First-principles data

At the r2SCAN level, C incorporated on the N sublattice (CN) in Al₇InN₈ (Cm) (an ordered alloy, on the 2a site with 4 Al neighbours at a mean 1.92 Å) (remark: this charge state isn't settled) shows a Bader charge on C for defect charge state q = +4 of -0.36 e, a Bader charge on C for defect charge state q = +1 of -2.08 e, a Bader charge on C for defect charge state q = 0 of -2.52 e and a Bader charge on C for defect charge state q = -1 of -3.08 e.
At the r2SCAN level, C incorporated on the O sublattice (CO) in anatase titanium(IV) oxide (I4₁/amd) shows a Bader charge on C for defect charge state q = +6 of 2.40 e, a Bader charge on C for defect charge state q = +4 of 1.18 e and a Bader charge on C for defect charge state q = -2 of -1.36 e.
At the r²SCAN+rVV10 level, a neutral C atom on N's site in GaN (0001) growth surface, 2×2, with N adatoms and H surface coverage (1.05 nm² cell) (remark: includes a rearrangement of the surface; the polar slab has an unscreened field) shows a Bader charge of the C atom (in an adatom's place) of -0.86 e.
According to r²SCAN+rVV10, interstitial C in wurtzite CdS (P63mc) has a Bader charge on C for defect charge state q = +4 of -0.49 e, a Bader charge on C for defect charge state q = +3 of -0.42 e, a Bader charge on C for defect charge state q = +2 of -0.95 e, a Bader charge on C for defect charge state q = +1 of -0.94 e and a Bader charge on C for defect charge state q = 0 of -0.76 e.
At the r2SCAN level, C incorporated on the Al sublattice (CAl) in Y₃Al₅O₁₂ garnet (on the 24d site with 4 O neighbours at a mean 1.77 Å) shows a Bader charge on C for defect charge state q = +1 of 2.34 e and a Bader charge on C for defect charge state q = -1 of 1.05 e.
At the HSE06 level, the C adatom defect in free-standing monolayer phosphorene (remark: the same atoms are lower as another defect; such sites, shapes and spins missed their lab check) shows a net atomic charge of C from Bader analysis, charge state 0 of -1.98 e, a M_tot (spin only, q = -1) of 1 μB, a d_NN(C–P), q = -1 of 1.76 Å, a height of the C atom above the outermost atomic plane (q = -1) of 0.07 Å and a net atomic charge of C from Bader analysis, charge state -1 of -1.96 e.
At the r2SCAN level, a C interstitial (Cᵢ) in Al₇GaN₈ (Cm) (an ordered alloy) (remark: this charge state isn't settled) shows a Bader charge on C for defect charge state q = 0 of -0.35 e.
According to r2SCAN, C incorporated on the Se sublattice (CSe) in zinc-blende ZnSe (F4̄3m) has a Bader charge on C for defect charge state q = 0 of -1.14 e, a Bader charge on C for defect charge state q = -1 of -1.23 e and a Bader charge on C for defect charge state q = -2 of -1.37 e.
According to r2SCAN, C incorporated on the Zn sublattice (CZn) in ordered inverse spinel dizinc stannate (P4₁22) (on the 4a site with 6 O neighbours at a mean 2.13 Å) has a Bader charge on C for defect charge state q = +2 of 2.30 e.
At the r2SCAN level, interstitial C in zinc-blende GaAs (F-43m) (remark: this charge state isn't settled) shows a Bader charge on C for defect charge state q = 0 of -1.18 e.
At the PBEsol level, C on O's site in a stack of amorphous Ta₂O₅ between TiN(001) electrodes with 5.2 more O per nm² (in the electrode's outer plane at interface 1, at a site bonded to 1 Ta + 1 Ti, 8.6×10¹³ per cm²) (remark: one site in one model; the defect moves or rebonds away from this site) shows a QTAIM atomic charge of C of -0.80 e.
At the r2SCAN level, C incorporated on the Nb sublattice (CNb) in B-diniobium pentoxide (C2/c) shows a Bader charge on C for defect charge state q = +3 of 2.36 e and a Bader charge on C for defect charge state q = -1 of 2.37 e.
According to r2SCAN, a C interstitial (Cᵢ) in fluorite calcium difluoride has a Bader charge on C for defect charge state q = +2 of 1.15 e, a Bader charge on C for defect charge state q = +1 of 0.51 e, a Bader charge on C for defect charge state q = 0 of -0.09 e, a Bader charge on C for defect charge state q = -1 of -0.73 e, a Bader charge on C for defect charge state q = -2 of -1.29 e and a Bader charge on C for defect charge state q = -3 of -1.77 e.
According to r²SCAN+rVV10, a C interstitial (Cᵢ) in zinc-blende indium monoarsenide (F4̄3m) has a Bader charge on C for defect charge state q = +1 of -1.12 e.
At the LAK level, C on N's site in a stack of orthorhombic Hf0.5Zr0.5O2 between TiN(111) electrodes with 5.6 more O per nm² (1.1 Å inside the electrode from interface 1, at a site bonded to 6 Ti, 6.3×10¹³ per cm²) (remark: one site in one model) shows a QTAIM atomic charge of C of -2.21 e.
According to r2SCAN, C incorporated on the O sublattice (CO) in bixbyite diindium trioxide has a Bader charge on C for defect charge state q = +4 of 1.15 e.